First-principles data

VS2 (P63mc) by r2SCAN+rVV10 => lowest ω$_{opt}$(Γ) (< 0 if imaginary) 33.92 cm⁻¹
InGaSeTe (P3m1) by r2SCAN+D3(BJ) (remark: without LO-TO splitting) => highest-frequency Γ mode without LO–TO splitting 257 cm⁻¹
cubic ScAgCuIn (F$\bar{4}$3m), under biaxial strain of +2% in the (001) plane by hybrid DFT (HSE06) => lowest ω$_{opt}$(Γ) (< 0 if imaginary) 101.2 cm⁻¹
1T-VSe$_{2}$, under biaxial strain of -1.6% in the (0001) plane by rVV10 (remark: without LO-TO splitting) => highest-frequency Γ mode without LO–TO splitting 323 cm⁻¹
CaY3 (P-6m2) by DFT-PBEsol => density of electronic states g(E) within roughly 0.2 eV on either side of the Fermi level 1.860 states/eV per atom, avg. Fermi velocity v$_{F}$ 1.648 10⁵ m/s, Drude ħω_p (rms average over x, y and z) 2.054 eV, basal-plane Drude plasma energy ħω_p 2.072 eV, unscreened plasma frequency along c 2.017 eV, orientation-averaged ρλ product 23.00 10⁻¹⁶ Ω m²
TiNbC2 (P-6m2) by DFT (r2SCAN) => in-plane ρλ product 22.97 10⁻¹⁶ Ω m², ρλ figure of merit for c-axis transport 7.680 10⁻¹⁶ Ω m²
rhombohedral CdGaSbTe (R3m), under biaxial strain of +2.25% in the (0001) plane by SevenNet-0 (machine-learned potential) => lowest ω$_{opt}$(Γ) (< 0 if imaginary) 37.36 cm⁻¹
tetragonal NaBSiS$_{4}$ (I$\bar{4}$) by DFT (LDA) => E$_{form}$ -0.79 eV atom⁻¹
C (Fd-3m), -1.2% uniaxial strain along [111] by DFT (LDA) => lowest ω$_{opt}$(Γ) (< 0 if imaginary) 1324 cm⁻¹, average ε$_{∞}$ 5.753, long-wavelength refractive index n$_{∞}$ averaged over polarisation directions 2.398, birefringence n$_{∥}$ − n$_{⊥}$ relative to the optic axis -0.026; vs experimental value: unstrained C (diamond, Fd-3m): electronic permittivity 5.67 (square of refractive index, optical refractive index), refractive index 2.42 (average index); unstrained C (graphite, P63/mmc): size of the birefringence 0.5 (single crystal)
triclinic Tl$_{3}$Ga$_{3}$SeS$_{2}$Te$_{3}$ (P1), under 1 GPa by rVV10 => volume per atom 27.9 Å^3/atom
cubic Cs$_{2}$SCl$_{6}$ (Fm$\bar{3}$m) by PET-OMAD-S (machine-learned potential) => volume per atom 29.2 Å^3/atom
hexagonal Mg$_{4}$IrCuIn$_{2}$ (P$\bar{6}$m2) by MACE-MPA-0 (machine-learned potential) (remark: without LO-TO splitting) => highest-frequency Γ mode without LO–TO splitting 287 cm⁻¹